Computed values

r2SCAN0 run on Mg2Ge2PSbAs2 (C2) (remark: doubtful: it includes the strain energy of another functional's geometry) finished: ΔH_mix relative to Mg2Ge2PAs3 (C2) and Mg2Ge2PSb3 (C2) = 8.517 meV per atom